Calculated properties

crystal, system, theory, remark, Bader charge of Re at the saddle point of the lowest-barrier hop [e], Bader volume of Re at the saddle point of the lowest-barrier hop [Å3], magnetic moment of Re at the saddle point of the lowest-barrier hop [μ_B], Re nearest-neighbor distance in the transition state of the easiest hop [angstrom]
rhenium interstitial in amorphous Ru72B28, "inserted into the largest voids, then relaxed, average over sites", DFT (r2SCAN), a learned potential made the glass, 0.46, 14.1, 0, 2.24
rhenium interstitial in amorphous Pd80Si20, "inserted into the largest voids, then relaxed, average over sites", DFT (r2SCAN), a learned potential made the glass, 0.18, 15.9, 0.1, 2.37